Calculated properties

compound & system & functional & remark & share of the named motion in the band [%] \\
\hline
hydroxylated (101) face of α-cristobalite SiO2 with 4.9 OH nm⁻² present as single silanols & band of the rock of CH3 bonded to C (mixed with the rock of CH2 bonded to C and O; the highest in wavenumber of 3 such; 3 modes per cell) at the reacting site after the step O-H* + Hf(OEt)4 → O-Hf(OEt)3* + EtOH, in-plane cell area of 1.6 nm² & r²SCAN+rVV10 & the product may have lower forms & 38 \\